DFT results

When interstitial H near the interface of Si3N4 on the polar faces of GaN (4.9 Å into the GaN from interface 2, the N face, (000-1), of GaN against Si3N4, bonded to 1 N at charge +1, bonded to 3 Ga at charge -1) is calculated with r2SCAN (remark: one site in one model; one charge is only metastable; the same calculation in HSE06 missed its lab check), the thermodynamic charge transition level ε(+1/0) referenced to the GaN valence band maximum is 3.72 eV and the thermodynamic charge transition level ε(+1/-1) referenced to the GaN valence band maximum is 2.60 eV.

We ran HSE06 on a complex of one nitrogen vacancy and 2 hydrogen atoms near the interface of Al2O3 on GaN(0001) (1.5 Å deep in GaN, interface 1, Ga-face (0001) GaN/Al2O3) (remark: one site in one model; one charge is only metastable; this method missed its lab check) and found that its thermodynamic charge transition level ε(-1/-2) referenced to the GaN valence band maximum is 3.83 eV.

We ran TASK on an Al vacancy near the interface of pseudomorphic Al0.5Ga0.5N on GaN(0001) (3.5 Å into the Al0.5Ga0.5N from interface 2, the N face, (000-1), of GaN against Al0.5Ga0.5N, at a site bonded to 4 N) (remark: one site in one model; one charge is only metastable; the defect moves or rebonds away from this site; a broken-symmetry spin state; the same calculation in HSE06 missed its lab check) and found that its thermodynamic charge transition level ε(+2/+1) referenced to the GaN valence band maximum is -0.37 eV.

We ran HSE06 on a near-interface O interstitial at SiO2 on GaN(1-100) (5.4 Å into the GaN from interface 1, bonded to 4 Ga at charge +2, bonded to 1 Ga + 1 N at charge 0) (remark: one site in one model; includes a wider rearrangement of the stack; the defect moves or rebonds away from this site; this method missed its lab check) and found that its thermodynamic charge transition level ε(+2/+1) referenced to the GaN valence band maximum is 1.21 eV, its trap level (+2/+1) below EC of GaN is 2.00 eV, its +2/+1 trap level above the valence band edge of amorphous SiO2 is 2.10 eV, its trap depth below the conduction band of amorphous SiO2, +2/+1 transition is 5.37 eV, its thermodynamic charge transition level ε(+1/0) referenced to the GaN valence band maximum is 1.41 eV and its trap level (+1/0) below EC of GaN is 1.80 eV.

We ran TASK on a Ga vacancy near the interface of Al2SiO5 on GaN(0001) (0.8 Å into the GaN from interface 1, the Ga face, (0001), of GaN against Al2SiO5, at a site bonded to 3 N + 1 O) (remark: one site in one model; the defect moves or rebonds away from this site; includes a wider rearrangement of the stack; not converged with the cell's size; the same calculation in HSE06 missed its lab check) and found that its thermodynamic charge transition level ε(+3/+1) referenced to the GaN valence band maximum is 1.02 eV.

We ran TASK on a Ga vacancy near the interface of HfO2 on GaN(0001) (1.6 Å into the GaN from interface 2, the N face, (000-1), of GaN against HfO2, at a site bonded to 4 N) (remark: one site in one model; the defect moves or rebonds away from this site; includes a wider rearrangement of the stack; not converged with the cell's size; the same calculation in HSE06 missed its lab check) and found that its thermodynamic charge transition level ε(+4/+2) referenced to the GaN valence band maximum is 0.26 eV.

We ran TASK on an N vacancy with added F near the interface of pseudomorphic Al0.25Ga0.75N on GaN(0001) (1.0 Å into the Al0.25Ga0.75N from interface 1, the Ga face, (0001), of GaN against Al0.25Ga0.75N) (remark: one site in one model; a metastable level in HSE06; the same calculation in HSE06 missed its lab check) and found that its thermodynamic charge transition level ε(+2/+1) referenced to the GaN valence band maximum is 2.79 eV and its thermodynamic charge transition level ε(+1/0) referenced to the GaN valence band maximum is 2.23 eV.